r2SCAN meta-GGA run on Sr2AuO3 in Immm finished: avg. Bader charge (Sr) = 1.58 e, avg. Bader charge (Au) = 0.61 e, avg. Bader charge (O) = -1.26 e
r²SCAN+U run on BaFe2O4 in P6322 finished: avg. Bader charge (Ba) = 1.66 e, avg. Bader charge (Fe) = 1.76 e, avg. Bader charge (O) = -1.29 e
r²SCAN+U run on BaSrFe4O8 in Cmc21 finished: avg. Bader charge (Ba) = 1.61 e, avg. Bader charge (Sr) = 1.68 e, avg. Bader charge (Fe) = 1.76 e, avg. Bader charge (O) = -1.29 e
r²SCAN+rVV10 run on CsLiBa2I6 in R3 finished: avg. Bader charge (Cs) = 0.82 e, avg. Bader charge (Li) = 0.92 e, avg. Bader charge (Ba) = 1.51 e, avg. Bader charge (I) = -0.79 e
r2SCAN meta-GGA run on Pd2ZnSi2 in C2/m finished: avg. Bader charge (Pd) = -0.69 e, avg. Bader charge (Zn) = 0.50 e, avg. Bader charge (Si) = 0.44 e
r2SCAN meta-GGA run on Ag3In2Sn2 in C2/m finished: avg. Bader charge (Ag) = -0.28 e, avg. Bader charge (In) = 0.31 e, avg. Bader charge (Sn) = 0.11 e
r2SCAN meta-GGA run on Ba2Ni5Ga4 in Fmmm finished: avg. Bader charge (Ba) = 1.21 e, avg. Bader charge (Ni) = -0.44 e, avg. Bader charge (Ga) = -0.05 e
r2SCAN meta-GGA run on Ca2Pt2Ge in C2/c finished: avg. Bader charge (Ca) = 1.40 e, avg. Bader charge (Pt) = -1.31 e, avg. Bader charge (Ge) = -0.17 e
r2SCAN meta-GGA run on Pd2Si in Pnma finished: avg. Bader charge (Pd) = -0.42 e, avg. Bader charge (Si) = 0.85 e
r2SCAN meta-GGA run on Y2MnN3 in Immm finished: avg. Bader charge (Y) = 1.99 e, avg. Bader charge (Mn) = 1.25 e, avg. Bader charge (N) = -1.74 e
r2SCAN meta-GGA run on TmCo4B in P6/mmm finished: avg. Bader charge (Tm) = 1.60 e, avg. Bader charge (Co) = -0.28 e, avg. Bader charge (B) = -0.50 e
r2SCAN meta-GGA run on YPd3Zn2 in P63/mmc finished: avg. Bader charge (Y) = 1.81 e, avg. Bader charge (Pd) = -0.79 e, avg. Bader charge (Zn) = 0.28 e
r2SCAN meta-GGA run on SrMg in Pm-3m finished: avg. Bader charge (Sr) = 1.14 e, avg. Bader charge (Mg) = -1.14 e
r2SCAN meta-GGA run on LaAgGa2 in Cmcm finished: avg. Bader charge (La) = 1.43 e, avg. Bader charge (Ag) = -0.62 e, avg. Bader charge (Ga) = -0.41 e
r²SCAN+rVV10 run on NbMoSe5 in P21/m finished: avg. Bader charge (Nb) = 1.63 e, avg. Bader charge (Mo) = 1.07 e, avg. Bader charge (Se) = -0.54 e
r²SCAN+rVV10 run on Hg3Bi4Sb2 in P-1 finished: avg. Bader charge (Hg) = -0.14 e, avg. Bader charge (Bi) = 0.13 e, avg. Bader charge (Sb) = -0.06 e
r2SCAN meta-GGA run on Sc3Mg12Ag in P4/mmm finished: avg. Bader charge (Sc) = 0.86 e, avg. Bader charge (Mg) = 0.08 e, avg. Bader charge (Ag) = -3.59 e
r2SCAN meta-GGA run on BaCa3Rh in Imm2 finished: avg. Bader charge (Ba) = 0.77 e, avg. Bader charge (Ca) = 0.76 e, avg. Bader charge (Rh) = -3.05 e
r2SCAN meta-GGA run on LaCoSb2 in P4/nmm finished: avg. Bader charge (La) = 1.51 e, avg. Bader charge (Co) = -0.19 e, avg. Bader charge (Sb) = -0.66 e
r2SCAN meta-GGA run on YbSb2S4 in Pnma finished: avg. Bader charge (Yb) = 1.75 e, avg. Bader charge (Sb) = 1.14 e, avg. Bader charge (S) = -1.01 e
r2SCAN meta-GGA run on SrAgInF6 in P42nm finished: avg. Bader charge (Ag) = 0.80 e, avg. Bader charge (Sr) = 1.74 e, avg. Bader charge (In) = 2.20 e, avg. Bader charge (F) = -0.79 e
r2SCAN meta-GGA run on Sc2CuZn in P4/mmm finished: avg. Bader charge (Sc) = 1.48 e, avg. Bader charge (Cu) = -1.54 e, avg. Bader charge (Zn) = -1.42 e
r2SCAN meta-GGA run on La3Ru2Ga4 in C2/m finished: avg. Bader charge (La) = 1.35 e, avg. Bader charge (Ru) = -1.00 e, avg. Bader charge (Ga) = -0.51 e
r2SCAN meta-GGA run on CaCuAg in P-6m2 finished: avg. Bader charge (Ca) = 1.40 e, avg. Bader charge (Cu) = -0.55 e, avg. Bader charge (Ag) = -0.85 e
r2SCAN meta-GGA run on ZrCu6Al6 in Immm finished: avg. Bader charge (Zr) = 1.30 e, avg. Bader charge (Cu) = -1.16 e, avg. Bader charge (Al) = 0.94 e
r²SCAN+rVV10 run on Pb2CdO2F2 in C2/m finished: avg. Bader charge (Pb) = 1.34 e, avg. Bader charge (Cd) = 1.37 e, avg. Bader charge (O) = -1.22 e, avg. Bader charge (F) = -0.81 e
r2SCAN meta-GGA run on La2NiRh4Sn3 in P-4m2 finished: avg. Bader charge (La) = 1.60 e, avg. Bader charge (Ni) = -0.11 e, avg. Bader charge (Rh) = -0.93 e, avg. Bader charge (Sn) = 0.21 e
r2SCAN meta-GGA run on V3Rh2Ir3 in Immm finished: avg. Bader charge (V) = 1.25 e, avg. Bader charge (Rh) = -0.40 e, avg. Bader charge (Ir) = -0.99 e
r2SCAN meta-GGA run on YAsS in P4/nmm finished: avg. Bader charge (Y) = 1.94 e, avg. Bader charge (As) = -0.57 e, avg. Bader charge (S) = -1.37 e
r2SCAN meta-GGA run on Pt2MnGe in Cmcm finished: avg. Bader charge (Pt) = -0.80 e, avg. Bader charge (Mn) = 1.05 e, avg. Bader charge (Ge) = 0.55 e
r2SCAN meta-GGA run on Pb2HgNpO8 in Cmmm finished: avg. Bader charge (Pb) = 2.17 e, avg. Bader charge (Hg) = 1.19 e, avg. Bader charge (Np) = 2.85 e, avg. Bader charge (O) = -1.05 e
r²SCAN+rVV10 run on RbLiThCl6 in P-31c finished: avg. Bader charge (Rb) = 0.89 e, avg. Bader charge (Li) = 0.92 e, avg. Bader charge (Th) = 2.63 e, avg. Bader charge (Cl) = -0.74 e